Computed values

| Formula | Symmetry | Theory | Remark | E$_{form}$ [eV per atom] | observed |
|---|---|---|---|---|---|
| S3 Se1 Zn4 | Cm, monoclinic | PBEsol | - | -0.77 | - |
| Al1 Mn2 Zn1 | P4/mmm, tetragonal | LDA | doubtful: it includes the strain energy of another functional's geometry | -0.01 | - |
| Al2 C1 O1 | R3m, rhombohedral | r²SCAN | doubtful: it includes the strain energy of another functional's geometry | -1.24 | - |
| Al1 Ga1 O3 | Cm, monoclinic | PBE | - | -2.38 | - |
| Al1 In1 O3 | Cc, monoclinic | PBEsol | doubtful: it includes the strain energy of another functional's geometry | -2.14 | - |
| MnP-type PdSi | Pnma, orthorhombic | r²SCAN | doubtful: it includes the strain energy of another functional's geometry | -0.51 | formation enthalpy = -57.7 kJ/mol, or -0.299 eV/atom (298 K) |
| Mo3Re | Pm-3n | SevenNet-0 (machine-learned potential) | - | -0.10 | - |
| Sn3Ge5 | P-43m | SevenNet-l3i5 (machine-learned potential) | - | 0.01 | - |